compound	space group	functional	result
orthorhombic La2YRhPd2Sn3	No. 38	r2SCAN	electrons per atom (filled shells, Rh 4d) 8.4; band centre from the Fermi level (filled shells, Rh 4d) -2.35 eV; electrons per atom (filled shells, Pd 4d) 9.3; band centre from the Fermi level (filled shells, Pd 4d) -3.36 eV; electrons per atom (filled shells, Sn 5s) 1.3; band centre from the Fermi level (filled shells, Sn 5s) -7.49 eV
orthorhombic Y5In2Te2	No. 64	r2SCAN+rVV10	nearest neighbours (In–In) 2.94 Å; nearest neighbours (Y–In) 3.12 Å; nearest neighbours (Y–Te) 3.14 Å
tetragonal CaSnSb2	No. 140	r2SCAN+rVV10	volume 28.9 Å³ per atom
tetragonal Ti3Co2Al	No. 123	r2SCAN	field gradient Vzz (Co) 0.86 ×10²¹ V/m²; field gradient's asymmetry (Co) 0.00; quadrupole coupling size (Co) 8.70 MHz; highest NQR line (Co) 1.86 MHz; field gradient Vzz (Al) -0.70 ×10²¹ V/m²; field gradient's asymmetry (Al) 0.00
tetragonal Ni4Si	No. 87	r2SCAN	elastic constant (C11) 321 GPa; elastic constant (C12) 195 GPa; elastic constant (C13) 203 GPa; elastic constant (C33) 295 GPa; elastic constant (C44) 110 GPa; elastic constant (C66) 93.5 GPa
triclinic Ag2SeBr8	No. 2	HSE06	calculated band gap 1.68 eV
tetragonal Li2TiTaIr2Ga2	No. 115	r2SCAN	colour CIELAB (L*) 78; colour CIELAB (a*) -1; colour CIELAB (b*) -3; colour CIELAB (C*) 3
monoclinic CaLaCrVO6	No. 7	r2SCAN+U	elastic constant (C44) 97.2 GPa; elastic constant (C55) 101 GPa; elastic constant (C66) 108 GPa; elastic constant (C15) 0.5 GPa; elastic constant (C25) 3.0 GPa; elastic constant (C35) -4.7 GPa
orthorhombic KNaCuCl3	No. 63	HSE06	calculated least direct gap 4.14 eV; calculated band gap with spin-orbit coupling 4.10 eV
tetragonal NdRh4B4	No. 137	r2SCAN	energy of formation -0.60 eV per atom
monoclinic ZrCu3Zn	No. 11	r2SCAN	volume 14.2 Å³ per atom
monoclinic MoP2O7	No. 5	r2SCAN+U	electron mass (along b) 3.1 m_e; electron mass (along a) 3.2 m_e; electron mass (normal to the ab plane) 29 m_e
cubic Ca12PdZn6	No. 204	r2SCAN	mean Bader charge (Ca) 1.19 e; mean Bader charge (Pd) -3.67 e; mean Bader charge (Zn) -1.76 e
monoclinic AgBi2Se3Cl	No. 11	HSE06	calculated band gap 1.10 eV
SrPdAgAs2	P4/nmm	r2SCAN	resistivity times mean free path along worst axis 50.0 ×10⁻¹⁶ Ω m²
orthorhombic RuRhPt	No. 59	r2SCAN	mean Bader basin volume (Ru) 13.2 Å³; mean Bader basin volume (Rh) 13.6 Å³; mean Bader basin volume (Pt) 15.7 Å³